[r2SCAN+rVV10] tetragonal AgInSe2: mass density = 5.72 g/cm3, formation energy with respect to competing phases = -18 meV/atom, cohesive energy E_c = 3.30 eV per atom [measured: density 5.81 g/cm³ (chalcopyrite, X-ray), cohesive energy 3.122 eV per atom (mass spectrometry)]
[r2SCAN+rVV10] monoclinic B2S2O9 [C2]: mass density = 2.81 g/cm3, formation energy with respect to competing phases = -56 meV/atom, cohesive energy E_c = 5.20 eV per atom
[r2SCAN] cubic Ca3AsN [Im-3]: mass density = 3.26 g/cm3, formation energy with respect to competing phases = -143 meV/atom, cohesive energy E_c = 4.08 eV per atom
[r2SCAN] BaLu2NiO5 [P4/mbm]: mass density = 9.16 g/cm3, formation energy with respect to competing phases = 29 meV/atom, cohesive energy E_c = 6.32 eV per atom
[r2SCAN+rVV10] orthorhombic PbTh3Si4O16 [C222]: mass density = 6.78 g/cm3, cohesive energy E_c = 6.84 eV per atom
[r2SCAN+rVV10] tetragonal TlBeF5 [I-4]: mass density = 5.81 g/cm3, formation energy with respect to competing phases = 48 meV/atom, cohesive energy E_c = 4.17 eV per atom
[r2SCAN] tetragonal ordered Mg0.5Zn0.5Pt [P4/mmm]: mass density = 13.46 g/cm3, formation energy with respect to competing phases = 5 meV/atom, cohesive energy E_c = 4.41 eV per atom, Fermi-level density of states = 0.22 per eV per atom
[optB86b-vdW] AlOCl [Pmmn]: mass density = 2.90 g/cm3, formation energy with respect to competing phases = 4 meV/atom [measured: density 2.6 g/cm³ (powder, X-ray density, X-ray diffraction)]
[r2SCAN] orthorhombic ThHf2Sb [Cmcm]: mass density = 11.40 g/cm3, cohesive energy E_c = 5.87 eV per atom, Fermi-level density of states = 0.715 per eV per atom
[r2SCAN] rhombohedral PtPb3 [R-3]: mass density = 12.21 g/cm3, formation energy with respect to competing phases = 69 meV/atom, cohesive energy E_c = 3.66 eV per atom, Fermi-level density of states = 0.58 per eV per atom
[r2SCAN+rVV10] Cs2CuNbTe4 [C2]: mass density = 4.99 g/cm3, formation energy with respect to competing phases = 2 meV/atom, cohesive energy E_c = 3.63 eV per atom
[r2SCAN] monoclinic CaAl2O4 [P2_1/m]: mass density = 3.48 g/cm3, formation energy with respect to competing phases = 12 meV/atom, cohesive energy E_c = 6.26 eV per atom [measured: CaAl2O4 (orthorhombic): density 2.98 g/cm³ (single crystal)]
[r2SCAN] orthorhombic Li3AgCl4 [Cmmm]: mass density = 3.07 g/cm3
[r2SCAN] trigonal Bi2MnO6 [P312]: mass density = 7.92 g/cm3, formation energy with respect to competing phases = 51 meV/atom, cohesive energy E_c = 4.14 eV per atom
[r2SCAN] cubic ThAgAu2 [Fm-3m]: mass density = 13.92 g/cm3, formation energy with respect to competing phases = 36 meV/atom, cohesive energy E_c = 4.46 eV per atom, Fermi-level density of states = 0.81 per eV per atom
[r2SCAN] orthorhombic NaSi2N3 [Cmc2_1]: mass density = 3.18 g/cm3, formation energy with respect to competing phases = -132 meV/atom, cohesive energy E_c = 5.35 eV per atom